First-principles data

[r²SCAN] ordered Hf1.5Ti1.5Al [Pmm2, #25]: lattice parameter a = 4.800 Å, lattice parameter b = 5.821 Å, length of lattice vector c = 5.315 Å, density ρ = 8.197 g cm⁻³, mean nearest-neighbour (NN) spacing = 2.874 Å, average nearest-neighbor distance around Al (CN = 12) = 2.964 Å